{"formula": "pristine W(110)", "case": "MoO2Cl2 adsorbed on a full inhibitor layer of acetic acid (bound by AcOH → C2H3O2* + ½ H2; 7.4 per nm²), less one molecule per cell,, lateral cell area: 1.48 nm²", "xc": "rev-vdW-DF2//r²SCAN+rVV10", "remark": "not checked against measurements; the inhibitors move aside, over an unknown barrier", "adsorption energy for molecular (undissociated) adsorption, negative if favorable [eV]": -0.94}
{"formula": "dissociative attachment process e + CHF2Br → H + CF2Br⁻ in the gas phase", "xc": "r²SCAN-D4//ωB97X-D3(BJ)", "remark": "not checked against measurements", "0 K thermochemical limit for the reaction [eV]": 1.90}
{"formula": "hydrogenated amorphous carbon (a-C:H, 36 at.% H, C96H54 cell)", "case": "reaction C=C + HF → C(F)-CH of one molecule with one C=C bond, at one 1.34 Å bond picked for a low transition state, with the attacked C bonded to 3 C, and the double bond's other C to 1 H and 2 C at angles of 116° and 128° to the bond, with the molecule beside it, before it reacts", "xc": "r²SCAN+rVV10", "remark": "the glass is a bond-switching model", "distance from the attacked C to the double bond's other C [Å]": 1.35, "distance between the attacked C and the F of the molecule [Å]": 2.81, "distance of the transferred hydrogen atom from the molecule's fluorine atom [Å]": 0.97, "distance from the double bond's other C to the transferred H [Å]": 1.86}
{"formula": "rhombohedral yttrium oxide fluoride", "case": "C_Y", "xc": "r²SCAN with HSE06 band edges", "remark": "this method missed its lab check on levels", "0–0 transition energy for hole capture starting from charge state -1 [eV]": 3.92, "structural relaxation energy after a defect of charge -1 captures a hole [eV]": 2.52, "average phonon energy for hole capture in charge state -1 [meV]": 63, "classical barrier ΔEb for non-radiative hole capture in the -1 charge state [eV]": 0.20, "photoluminescence linewidth at room temperature for recombination of a valence-band hole with the defect in charge state -1 [eV]": 1.02}
{"formula": "amorphous InGaZnO_x (In/Ga/Zn molar ratio 5/1/3)", "case": "Ga atom (bonded to 4 O at 1.81 to 1.85 Å), undefected host, quenched structure no. 1", "xc": "HSE06 on r²SCAN geometries", "remark": "such values missed their lab check; a learned potential made the glass", "NQCC C_Q for Ga-71 [MHz]": -13.6}
{"formula": "adsorbed NH layer on the Si-terminated (210) surface of TiSi (lattice constants b < c < a)", "case": "simulation cell of 0.97 nm² in the surface plane", "xc": "rev-vdW-DF2", "remark": "not checked against measurements", "adsorbate formation energy averaged over the layer, 1.0 nm⁻², with chemical potentials set by NH3(g) and H2(g) [eV]": -0.94, "adsorbate formation energy averaged over the layer, 4.1 nm⁻², with chemical potentials set by NH3(g) and H2(g) [eV]": -0.87, "adsorbate formation energy averaged over the layer, 6.2 nm⁻², with chemical potentials set by NH3(g) and H2(g) [eV]": -0.73, "adsorbate formation energy averaged over the layer, 8.2 nm⁻², with chemical potentials set by NH3(g) and H2(g) [eV]": -0.70, "adsorbate formation energy averaged over the layer, 9.2 nm⁻², with chemical potentials set by NH3(g) and H2(g) [eV]": -0.63, "adsorbate formation energy averaged over the layer, 10.3 nm⁻², with chemical potentials set by NH3(g) and H2(g) [eV]": -0.56}
{"formula": "Ga–Sc co-doped polar o-phase ZrO2 (Pca2_1) with Ga on 3.12% and Sc on 3.12% of cation sites, compensated by vacancies on 1.56% of O sites", "case": "zero external stress, one Zr30GaScO63 SQS supercell, one domain, index 1 for the long axis and 3 for the polar axis, pointing along P relative to fluorite", "xc": "HSE06", "remark": "not checked against measurements", "stiffness coefficient C11 [GPa]": 325, "stiffness coefficient C22 [GPa]": 392, "stiffness coefficient C33 [GPa]": 395, "stiffness coefficient C23 [GPa]": 130, "stiffness coefficient C13 [GPa]": 96, "stiffness coefficient C12 [GPa]": 126}
{"formula": "bare Ir(111) surface", "case": "surface Ir atom (bonded to 9 Ir, and to Cl and Al of the adsorbate; 0.1 Å above the adsorbate-free surface's top heavy atom) beside the adsorbed product of the step AlCl3 → AlCl2* + Cl*, coverage 0.98 × 10¹⁴ cm⁻²", "xc": "PBEsol ΔSCF on r²SCAN+rVV10 geometries", "remark": "its lab check passed, but had no case like this; the product may have lower forms", "Ir 4f7/2 XPS peak position on a Fermi-referenced binding-energy scale calibrated with one measured line [eV]": 60.53, "EB(Ir 4f7/2) − EB(substrate Ir 4f7/2) [eV]": -0.28}
{"formula": "an extra Cu atom in amorphous As2Se3", "case": "charge +1, Fermi level at mid-gap, mean over cells' lowest sites", "xc": "HSE06 on r²SCAN geometries", "remark": "not checked against measurements; a learned potential made the glass; the guest binds to a flaw of the glass in some cells", "solution energy relative to a free copper atom [eV]": -3.23}
{"formula": "gas-phase reaction SiMe3(CH2SiMe3) → SiMe3 + CH2SiMe3", "xc": "r²SCAN-D4//PBE0-D3(BJ)", "bond dissociation enthalpy (BDE) at 298 K [kJ/mol]": 353.2}
{"formula": "α-cristobalite SiO2(101) with 4.9 single silanols per nm²", "case": "band of the O-H stretch of weakly hydrogen-bonded OH bonded to Si (the higher in wavenumber of 2 such; one mode per cell) at the reacting site before the step Hf-O-H* + HfCl4 → Hf-O-HfCl3* + HCl (earlier: HfCl4 binds at O-H and loses Cl as HCl, then H2O replaces the grafted group's Cl with OH, releasing HCl (three times)), 1.6 nm² cell", "xc": "PBEsol", "remark": "not checked against measurements", "per-cell infrared absorption intensity for light polarized normal to the surface [km/mol]": 12}
{"formula": "monoclinic ZrO2", "sg": "P21/c", "case": "vacancy of Zr, charge -1, spin 1/2, about C1 symmetry, nucleus: O with 2 Zr at 1.92 to 1.97 Å, 2.57 Å from the atom with the most spin", "xc": "r²SCAN on HSE06 geometries", "remark": "the state is in doubt", "CQ(¹⁷O) [MHz]": 1.24, "∫(ρ↑ − ρ↓) dV over the atom's Voronoi cell [electrons]": 0.025}
{"formula": "reaction TeBr(NH2)(g) + e⁻ → TeBr⁻(g) + NH2(g)", "xc": "ωB97M-V//ωB97X-D3(BJ)", "remark": "not checked against measurements", "0 K thermochemical limit for the reaction [eV]": -0.05}
{"formula": "SrHg3", "sg": "P6_3/mmc", "case": "geometry optimized at the r²SCAN level", "xc": "r²SCAN with spin–orbit coupling + Boltzmann transport with a constant mean free path", "remark": "not checked against measurements", "Δρ⊥/ρ0 (orbital, averaged over three axes, Bλ = 100 T·nm) [%]": 3.8, "Δρ⊥/ρ0 (orbital, averaged over three axes, Bλ = 1000 T·nm) [%]": 73, "longitudinal orbital magnetoresistance Δρ/ρ at Bℓ = 100 T nm, averaged over three axes [%]": 1.8, "longitudinal orbital magnetoresistance Δρ/ρ at Bℓ = 1000 T nm, averaged over three axes [%]": 29}
{"formula": "amorphous InGaZnO_x (In/Ga/Zn molar ratio 2/1/2)", "case": "O atom (neighbours Ga at 1.88 Å (which has 5 O), Zn at 1.99 Å (4 O), In at 2.09 Å (5 O)), pristine, quenched model 1, 1 eV broadening, energies calibrated against the measured ZnO peak", "xc": "r²SCAN with a full core hole", "remark": "such values missed their lab check; a learned potential made the glass", "O K-edge absorption onset at a cross section of 0.25 Mb [eV]": 531.63, "O K-edge XAS intensity-weighted average energy (IWAE, 528–548 eV) [eV]": 538.41, "E_peak (O K-edge XAS, peak 1 of 3) [eV]": 534.0, "O K-edge XAS peak position (peak 2 of 3) [eV]": 535.5, "O K-edge absorption peak energy (3rd of 3 peaks) [eV]": 542.8}
{"formula": "vapor-phase elimination of atomic H from WH2F to give WHF", "xc": "ωB97M-V//ωB97X-D3(BJ)", "remark": "not checked against measurements", "bond dissociation energy (BDE) at 0 K [eV]": 3.07}